Computed values

Se4 Ti5 (I4/m), point defect $\mathrm{Cr_{Ti}}$ (7-fold site), substitution level 1/15 by HSE06 (remark: doubtful: it includes the strain energy of another functional's geometry) → substitution energy 2.41 eV
Al1 Nb2 Zr1 (P4/mmm), point defect $\mathrm{Sn_{Al}}$, substitution level 1/8 by PBEsol → substitution energy -0.22 eV
Na2 O6 Si1 Te1 (R3), point defect $\mathrm{Ta_{Te}}$, substitution level 1/4 by PBEsol (remark: doubtful: two programs disagree under PBEsol) → substitution energy -4.10 eV
Au9Ga2Bi (P6/mmm), Zn substituting for Ga, 1 in 6 by r²SCAN+D3(BJ)-ATM → substitution energy -0.10 eV
Al1 Cu3 Ti2 (P6$_3$/mmc), point defect $\mathrm{Ga_{Al}}$, substitution level 1/6 by MACE-MPA-0 (machine-learned potential) → substitution energy 0.00 eV
RbAgO2 (C2/c), P substituting for O, 1 in 16 by r²SCAN+D4 (remark: doubtful: it includes the strain energy of another functional's geometry) → substitution energy 2.59 eV
Fe1 Ir6 Mo1 (P4/mmm), point defect $\mathrm{W_{Mo}}$, substitution level 1/4 by PBEsol (remark: not the ground state) → substitution energy -0.09 eV
ordered CuGa$_{0.75}$Al$_{0.25}$O$_2$ (P2/m), point defect $\mathrm{Pb_{Cu}}$ (site 1 of 2), substitution level 1/8 by PBEsol → substitution energy 1.16 eV
Pt1 S1 Se7 Sn3 (P1), point defect $\mathrm{Cl_{Se}}$ (site 7 of 7), substitution level 1/14 by LDA (remark: doubtful: it includes the strain energy of another functional's geometry) → substitution energy -0.96 eV
ordered In$_{0.6}$Ga$_{0.4}$As$_{0.8}$Sb$_{0.2}$ (R3m), point defect $\mathrm{Hg_{Ga}}$ (site 2 of 2), substitution level 1/8 by SCAN+rVV10 (remark: doubtful: it includes the strain energy of another functional's geometry) → substitution energy 0.93 eV
Al1 Mo1 N2 Ta2 (P4/nmm), point defect $\mathrm{Fe_{Al}}$, substitution level 1/8 by r²SCAN+rVV10 (remark: doubtful: it includes the strain energy of another functional's geometry) → substitution energy -0.42 eV
Au1 Cu1 Si2 Sr1 (I$\bar{4}$m2), point defect $\mathrm{Zn_{Cu}}$, substitution level 1/5 by rev-vdW-DF2 (remark: doubtful: it includes the strain energy of another functional's geometry) → substitution energy -0.03 eV
La3BiO (R-3m), H substituting for O, 1 in 9 by PBEsol → substitution energy 5.16 eV
O4 Sc2 Sr1 (Cmcm), point defect $\mathrm{K_{Sr}}$, substitution level 1/6 by r2SCAN → substitution energy 4.78 eV
C2 Hf4 In1 Zn1 (P$\bar{6}$m2), point defect $\mathrm{Cd_{In}}$, substitution level 1/4 by SCAN+rVV10 (remark: doubtful: it includes the strain energy of another functional's geometry) → substitution energy 0.79 eV
MgZr4N5 (I4/m), C substituting for N (next to 2 Mg and 4 Zr), 1 in 15 by r2SCAN → substitution energy 2.26 eV
B2 CoAl, point defect $\mathrm{Ge_{Al}}$, substitution level 1/16 by r2SCAN → substitution energy 1.24 eV
SbSeCl, S substituting for Cl in a sheet, 1 in 12 by MS1 (remark: doubtful: it includes the strain energy of another functional's geometry) → substitution energy 1.58 eV
Ba4 Cu1 Pd1 Zn2 (P$\bar{6}$m2), point defect $\mathrm{Mg_{Zn}}$ (next to 3 Pd), substitution level 1/8 by MACE-MPA-0 (machine-learned potential) → substitution energy 0.35 eV
Sn1 Y6 Zn5 (C2/m), point defect $\mathrm{In_{Zn}}$ (site 2 of 3), substitution level 1/10 by HSE06 → substitution energy -0.46 eV
Al3 Ba1 Fe1 (Pm$\bar{3}$m), point defect $\mathrm{Cu_{Fe}}$, substitution level 1/7 by HSE06 (remark: doubtful: it includes the strain energy of another functional's geometry) → substitution energy 0.36 eV
Ti2Ag (I4/mmm), Rh substituting for Ag, 1 in 9 by PBEsol → substitution energy -1.06 eV
P1 Sc3 (Pnma), point defect $\mathrm{Hf_{Sc}}$ (3-fold site), substitution level 1/24 by HSE06 → substitution energy 0.28 eV
TaMoSe4, Cl substituting for Se (next to 3 Ta) in a sheet, 1 in 24 by r²SCAN+SOC (remark: doubtful: it includes the strain energy of another functional's geometry) → substitution energy -0.64 eV